Simulation summary

- In2SeS, As substituting for Se in a sheet, 1 in 8: WC ionization potential 5.73 eV
- caesium hexachlorogermanate (Cs2GeCl6) (Fm-3m), (111) slab, 5.7-Å-thick slab: DFT-LDA ionization potential 6.72 eV
- lead dibromide (PbBr2) (Cmce), two-dimensional structure, 2-layer stack: DFT-LDA ionization potential 6.83 eV
- (010) Ge5STe4 surface (Cm), 6.1-Å-thick slab: r²SCAN ionization potential 4.84 eV
- Sb2Te3 (R-3m), sheet, 1 layer: PBE+D3(BJ) ionization potential 4.88 eV
- C (Fd-3m), (110) surface, 13.8 Å film, hydrogen-capped: HSE06@PBE ionization potential 3.53 eV
- (010) AlBN2 surface (Pmc2_1), 20.1-Å-thick slab: GGA-PBEsol ionization potential 5.29 eV
- zinc tin diarsenide (ZnSnAs2) (P3m1), (11-20) slab, 8.4-Å-thick slab: HSEsol ionization potential 5.41 eV
- GeBi2Te4 (R-3m), sheet, 1 layer: HSE03 ionization potential 5.45 eV
- (10-10) wurtzite zinc(II) sulfide surface, 10.0-Å-thick slab: PBE+D3 ionization potential 6.05 eV; vs experimental value: ZnS (phase not stated): ionisation energy 7.5 eV (photothreshold)
- BiSbTe3 (P2/m), two-dimensional structure, 2-layer stack: HSE06@PBE ionization potential 4.87 eV
- MnBi2Te4, two-dimensional structure: HSE ionization potential 5.29 eV
- (11-20) HfOTe surface (P3m1), 5.3-Å-thick slab: r²SCAN ionization potential 5.48 eV
- zinc-blende AlP (F-43m), (110) surface, 7.8 Å film: PBE0@PBE ionization potential 6.60 eV
- rock-salt PbTe (Fm-3m), (001) surface, 19.7 Å film: GGA-PBE ionization potential 4.67 eV; vs experimental value: PbTe (Fm-3m): ionisation energy 5 eV (sum of gap and electron affinity)
- alpha-CdSO4 (Pmn21), (100) surface, 9.8 Å film: r²SCAN ionization potential 7.93 eV
- (11-20) GaAlO3 surface (R3c), 4.9-Å-thick slab: GGA-PBEsol ionization potential 6.85 eV
- boron nitride (BN) (P-6m2), two-dimensional structure, 4-layer stack: HSE03 (remark: doubtful) ionization potential 6.52 eV
- (11-20) Si2CGe surface (P3m1), 3.5-Å-thick slab: GGA-PBE ionization potential 4.81 eV
- Sb3InGa2Se6Te3, two-dimensional structure: DFT-LDA (remark: doubtful) ionization potential 4.71 eV
- (11-20) CdHgTe2 surface (P3m1), 9.2-Å-thick slab: GGA-PBEsol ionization potential 5.21 eV
- (11-20) MgZnO2 surface (P3m1), 8.2-Å-thick slab: r²SCAN ionization potential 5.83 eV
- (11-20) SnSiGe2 surface (R3m), 8.4 Å layer with hydrogen surface passivation: DFT-LDA ionization potential 4.65 eV
- yttrium(III) chloride (YCl3) (C2/m), two-dimensional structure, 2-layer stack: PBE+D3(BJ) ionization potential 8.27 eV
- (11-20) CuPt-ordered In2AsSb surface, 9.1-Å-thick slab: GGA-PBE ionization potential 4.72 eV
- Bi2Sb4Te9, V_Te (q = 0) (site 8 of 9) in a sheet, 30-atom supercell: HSE06@PBE ionization potential 5.09 eV
- As4SeS5, sheet: GGA-PBE ionization potential 5.60 eV
- aluminum orthophosphate (AlPO4) (P2_1), (001) slab, 4.5-Å-thick slab: GGA-PBE ionization potential 8.23 eV
- Ge5Si (Imm2), (010) surface, 12.1 Å film, hydrogen-capped: WC ionization potential 4.31 eV
- (11-20) Al3As2Sb surface (P3m1), 8.3-Å-thick slab: HSE06@PBE ionization potential 5.45 eV
- (100) CdHgS2 surface (Pca2_1), 7.2-Å-thick slab: HSE06@PBE ionization potential 6.45 eV
- Mo3SeS5, two-dimensional structure: GGA-PBEsol (remark: doubtful) ionization potential 6.04 eV